DFT results

| formula | case | theory | remark | segregation energy from the same sort of site in bulk Al3Sc (negative if bound) (most stable site) [eV] |
|---|---|---|---|---|
| Cl substituting for Sc at the Σ11 (113)[1-10] symmetric tilt grain boundary in L12 Al3Sc | 0.9 solute atoms per nm² | DFT-r2SCAN | not checked against measurements | -1.71 |